DFT results

Within DFT (r2SCAN), the 119Sn Mössbauer spectrum of TbMgSn in I4/mmm is found to have a Sn Mössbauer shift δ (w.r.t. CaSnO3 or SnO2) of 1.84 mm/s, a tin quadrupole splitting Δ of -0.55 mm/s, a principal EFG component V_zz at the Sn site of 6.62 ×10²¹ V/m² and a quadrupole asymmetry parameter for tin of 0.00.

Within DFT (r2SCAN), the Mössbauer hyperfine parameters of 119Sn in monoclinic Ca2RhSnO6 in P21/c, monoclinic is found to have a Sn Mössbauer shift δ (w.r.t. CaSnO3 or SnO2) of 0.20 mm/s, a tin quadrupole splitting Δ of 0.32 mm/s, a principal EFG component V_zz at the Sn site of -3.54 ×10²¹ V/m² and a quadrupole asymmetry parameter for tin of 0.77.

Within r2SCAN+rVV10, the Mössbauer hyperfine parameters of 119Sn in monoclinic Tl3MnSn2Te6 in C2/m, monoclinic is found to have a Sn Mössbauer shift δ (w.r.t. CaSnO3 or SnO2) of 2.68 mm/s, a tin quadrupole splitting Δ of -0.07 mm/s, a principal EFG component V_zz at the Sn site of 0.86 ×10²¹ V/m² and a quadrupole asymmetry parameter for tin of 0.13.

The 119Sn Mössbauer spectrum of SrSnS3 in R-3 was studied in r2SCAN+rVV10, where its Sn Mössbauer shift δ (w.r.t. CaSnO3 or SnO2) equals 1.06 mm/s, its tin quadrupole splitting Δ equals 0.05 mm/s, its principal EFG component V_zz at the Sn site equals -0.55 ×10²¹ V/m² and its quadrupole asymmetry parameter for tin equals 0.00.

Within r2SCAN+rVV10, the 119Sn Mössbauer spectrum of C9H27Si3Sn in R32 is found to have a Sn Mössbauer shift δ (w.r.t. CaSnO3 or SnO2) of 1.58 mm/s, a tin quadrupole splitting Δ of -0.75 mm/s, a principal EFG component V_zz at the Sn site of 9.08 ×10²¹ V/m² and a quadrupole asymmetry parameter for tin of 0.00.

Within DFT (r2SCAN), the 119Sn Mössbauer spectrum of CaIn2SnO6 in R3 is found to have a Sn Mössbauer shift δ (w.r.t. CaSnO3 or SnO2) of 0.20 mm/s, a tin quadrupole splitting Δ of -0.15 mm/s, a principal EFG component V_zz at the Sn site of 1.80 ×10²¹ V/m² and a quadrupole asymmetry parameter for tin of 0.00.

Within DFT (r2SCAN), the Mössbauer hyperfine parameters of 119Sn in orthorhombic Rh8SnSb2 in Immm, orthorhombic is found to have a Sn Mössbauer shift δ (w.r.t. CaSnO3 or SnO2) of 1.30 mm/s, a tin quadrupole splitting Δ of 0.28 mm/s, a principal EFG component V_zz at the Sn site of -3.36 ×10²¹ V/m² and a quadrupole asymmetry parameter for tin of 0.32.

Within r2SCAN+rVV10, the Mössbauer hyperfine parameters of 119Sn in orthorhombic Cs2MnSnS4 in Fddd, orthorhombic is found to have a Sn Mössbauer shift δ (w.r.t. CaSnO3 or SnO2) of 1.25 mm/s, a tin quadrupole splitting Δ of 0.24 mm/s, a principal EFG component V_zz at the Sn site of -2.72 ×10²¹ V/m² and a quadrupole asymmetry parameter for tin of 0.59.

The Mössbauer hyperfine parameters of 119Sn in monoclinic La2NiSnN in P21/m, monoclinic was studied in DFT (r2SCAN), where its Sn Mössbauer shift δ (w.r.t. CaSnO3 or SnO2) equals 1.86 mm/s, its tin quadrupole splitting Δ equals -1.25 mm/s, its principal EFG component V_zz at the Sn site equals 14.3 ×10²¹ V/m² and its quadrupole asymmetry parameter for tin equals 0.56.

Within DFT (r2SCAN), the 119Sn Mössbauer spectrum of Na4Ce3SnS8 in R-3m is found to have a Sn Mössbauer shift δ (w.r.t. CaSnO3 or SnO2) of 3.99 mm/s, a tin quadrupole splitting Δ of -0.03 mm/s, a principal EFG component V_zz at the Sn site of 0.35 ×10²¹ V/m² and a quadrupole asymmetry parameter for tin of 0.18.

The Mössbauer hyperfine parameters of 119Sn in orthorhombic Sn2(PO4)Cl in Ama2, orthorhombic was studied in DFT (r2SCAN), where its Sn Mössbauer shift δ (w.r.t. CaSnO3 or SnO2) equals 3.77 mm/s, its tin quadrupole splitting Δ equals 1.49 mm/s, its principal EFG component V_zz at the Sn site equals -17.9 ×10²¹ V/m² and its quadrupole asymmetry parameter for tin equals 0.18.

Within DFT (r2SCAN), the Mössbauer hyperfine parameters of 119Sn in tetragonal La2Pd5Sn2 in P4/mmm, tetragonal is found to have a Sn Mössbauer shift δ (w.r.t. CaSnO3 or SnO2) of 1.59 mm/s, a tin quadrupole splitting Δ of -1.05 mm/s, a principal EFG component V_zz at the Sn site of 12.7 ×10²¹ V/m² and a quadrupole asymmetry parameter for tin of 0.00.

The Mössbauer hyperfine parameters of 119Sn in orthorhombic Sr2AlSnTe5 in Cmc21, orthorhombic was studied in r2SCAN+rVV10, where its Sn Mössbauer shift δ (w.r.t. CaSnO3 or SnO2) equals 2.86 mm/s, its tin quadrupole splitting Δ equals 0.31 mm/s, its principal EFG component V_zz at the Sn site equals -3.52 ×10²¹ V/m² and its quadrupole asymmetry parameter for tin equals 0.66.

Within DFT (r2SCAN), the Mössbauer hyperfine parameters of 119Sn in orthorhombic Ba2Rh5Sn4 in Fmmm, orthorhombic is found to have a Sn Mössbauer shift δ (w.r.t. CaSnO3 or SnO2) of 1.80 mm/s, a tin quadrupole splitting Δ of 1.42 mm/s, a principal EFG component V_zz at the Sn site of -16.4 ×10²¹ V/m² and a quadrupole asymmetry parameter for tin of 0.52.

The Mössbauer hyperfine parameters of 119Sn in cubic Hf6AuSn in Pm-3, cubic was studied in DFT (r2SCAN), where its Sn Mössbauer shift δ (w.r.t. CaSnO3 or SnO2) equals 1.47 mm/s and its tin quadrupole splitting Δ equals 0.00 mm/s.

The 119Sn Mössbauer spectrum of LaMg2SnGe in I4mm was studied in DFT (r2SCAN), where its Sn Mössbauer shift δ (w.r.t. CaSnO3 or SnO2) equals 1.93 mm/s, its tin quadrupole splitting Δ equals -1.48 mm/s, its principal EFG component V_zz at the Sn site equals 17.9 ×10²¹ V/m² and its quadrupole asymmetry parameter for tin equals 0.00.

The Mössbauer hyperfine parameters of 119Sn in monoclinic FeSnWO6 in C2/c, monoclinic was studied in DFT (r2SCAN), where its Sn Mössbauer shift δ (w.r.t. CaSnO3 or SnO2) equals 0.06 mm/s, its tin quadrupole splitting Δ equals -0.13 mm/s, its principal EFG component V_zz at the Sn site equals 1.54 ×10²¹ V/m² and its quadrupole asymmetry parameter for tin equals 0.50.

Within DFT (r2SCAN), the Mössbauer hyperfine parameters of 119Sn in tetragonal La2Pd3Zn4Sn in P-4m2, tetragonal is found to have a Sn Mössbauer shift δ (w.r.t. CaSnO3 or SnO2) of 1.74 mm/s, a tin quadrupole splitting Δ of 0.93 mm/s, a principal EFG component V_zz at the Sn site of -11.3 ×10²¹ V/m² and a quadrupole asymmetry parameter for tin of 0.00.

The Mössbauer hyperfine parameters of 119Sn in tetragonal Ti5NbSn2 in I4/mmm, tetragonal was studied in DFT (r2SCAN), where its Sn Mössbauer shift δ (w.r.t. CaSnO3 or SnO2) equals 1.48 mm/s, its tin quadrupole splitting Δ equals -0.29 mm/s, its principal EFG component V_zz at the Sn site equals 3.08 ×10²¹ V/m² and its quadrupole asymmetry parameter for tin equals 0.90.

The 119Sn Mössbauer spectrum of BeSnAsP in I212121 was studied in DFT (r2SCAN), where its Sn Mössbauer shift δ (w.r.t. CaSnO3 or SnO2) equals 1.72 mm/s, its tin quadrupole splitting Δ equals 0.17 mm/s, its principal EFG component V_zz at the Sn site equals -1.95 ×10²¹ V/m² and its quadrupole asymmetry parameter for tin equals 0.48.

The Mössbauer hyperfine parameters of 119Sn in trigonal MnSnTeO6 in P321, trigonal was studied in DFT (r2SCAN), where its Sn Mössbauer shift δ (w.r.t. CaSnO3 or SnO2) equals 0.12 mm/s, its tin quadrupole splitting Δ equals 0.26 mm/s, its principal EFG component V_zz at the Sn site equals -3.17 ×10²¹ V/m² and its quadrupole asymmetry parameter for tin equals 0.15.

Within r2SCAN+rVV10, the Mössbauer hyperfine parameters of 119Sn in cubic SnI4 in P-43m, cubic is found to have a Sn Mössbauer shift δ (w.r.t. CaSnO3 or SnO2) of 1.55 mm/s and a tin quadrupole splitting Δ of 0.00 mm/s.

The Mössbauer hyperfine parameters of 119Sn in monoclinic Na2SnF4 in C2/c, monoclinic was studied in DFT (r2SCAN), where its Sn Mössbauer shift δ (w.r.t. CaSnO3 or SnO2) equals 3.10 mm/s, its tin quadrupole splitting Δ equals 2.21 mm/s, its principal EFG component V_zz at the Sn site equals -26.2 ×10²¹ V/m² and its quadrupole asymmetry parameter for tin equals 0.32.

Within DFT (r2SCAN), the Mössbauer hyperfine parameters of 119Sn in triclinic NaSn2MoF8 in P-1, triclinic is found to have a Sn Mössbauer shift δ (w.r.t. CaSnO3 or SnO2) of 3.44 mm/s, a tin quadrupole splitting Δ of 1.72 mm/s, a principal EFG component V_zz at the Sn site of -20.8 ×10²¹ V/m² and a quadrupole asymmetry parameter for tin of 0.03.

Within DFT (r2SCAN), the Mössbauer hyperfine parameters of 119Sn in orthorhombic BaIn2GaSn in Imm2, orthorhombic is found to have a Sn Mössbauer shift δ (w.r.t. CaSnO3 or SnO2) of 2.00 mm/s, a tin quadrupole splitting Δ of -0.30 mm/s, a principal EFG component V_zz at the Sn site of 3.39 ×10²¹ V/m² and a quadrupole asymmetry parameter for tin of 0.73.

The Mössbauer hyperfine parameters of 119Sn in hexagonal La3NiSn in P63/mmc, hexagonal was studied in DFT (r2SCAN), where its Sn Mössbauer shift δ (w.r.t. CaSnO3 or SnO2) equals 1.84 mm/s, its tin quadrupole splitting Δ equals 0.43 mm/s, its principal EFG component V_zz at the Sn site equals -5.21 ×10²¹ V/m² and its quadrupole asymmetry parameter for tin equals 0.00.

Within DFT (r2SCAN), the Mössbauer hyperfine parameters of 119Sn in monoclinic InSn2 in C2/m, monoclinic is found to have a Sn Mössbauer shift δ (w.r.t. CaSnO3 or SnO2) of 2.90 mm/s, a tin quadrupole splitting Δ of 0.23 mm/s, a principal EFG component V_zz at the Sn site of -2.48 ×10²¹ V/m² and a quadrupole asymmetry parameter for tin of 0.94.

The Mössbauer hyperfine parameters of 119Sn in rhombohedral CaLa2SnO6 in R-3, rhombohedral was studied in DFT (r2SCAN), where its Sn Mössbauer shift δ (w.r.t. CaSnO3 or SnO2) equals 0.12 mm/s, its tin quadrupole splitting Δ equals 0.08 mm/s, its principal EFG component V_zz at the Sn site equals -0.98 ×10²¹ V/m² and its quadrupole asymmetry parameter for tin equals 0.00.

The Mössbauer hyperfine parameters of 119Sn in cubic Nd2Sn2O7 in Fd-3m, cubic was studied in DFT (r2SCAN), where its Sn Mössbauer shift δ (w.r.t. CaSnO3 or SnO2) equals 0.12 mm/s, its tin quadrupole splitting Δ equals -0.57 mm/s, its principal EFG component V_zz at the Sn site equals 6.83 ×10²¹ V/m² and its quadrupole asymmetry parameter for tin equals 0.00.

The Mössbauer hyperfine parameters of 119Sn in orthorhombic BaSnO3 in Pnma, orthorhombic was studied in DFT (r2SCAN), where its Sn Mössbauer shift δ (w.r.t. CaSnO3 or SnO2) equals 0.54 mm/s, its tin quadrupole splitting Δ equals 1.91 mm/s, its principal EFG component V_zz at the Sn site equals -21.9 ×10²¹ V/m² and its quadrupole asymmetry parameter for tin equals 0.56.

Within DFT (r2SCAN), the Mössbauer hyperfine parameters of 119Sn in tetragonal CaIrSn in P4/nmm, tetragonal is found to have a Sn Mössbauer shift δ (w.r.t. CaSnO3 or SnO2) of 1.67 mm/s, a tin quadrupole splitting Δ of 0.30 mm/s, a principal EFG component V_zz at the Sn site of -3.67 ×10²¹ V/m² and a quadrupole asymmetry parameter for tin of 0.00.

The 119Sn Mössbauer spectrum of Cs2SnTe3 in P-1 was studied in r2SCAN+rVV10, where its Sn Mössbauer shift δ (w.r.t. CaSnO3 or SnO2) equals 1.75 mm/s, its tin quadrupole splitting Δ equals 1.03 mm/s, its principal EFG component V_zz at the Sn site equals -11.0 ×10²¹ V/m² and its quadrupole asymmetry parameter for tin equals 0.92.